Si: silicon with 4 C added, structure 65c88c was studied in PBEsol, where its E − E<sub>initial</sub> equals -5.20 eV.